MgTi2C [R3m], P substituting for C, 1 in 7
functional: DFT-LDA
density of states within about 0.4 eV of the Fermi energy: 0.748 states/eV per atom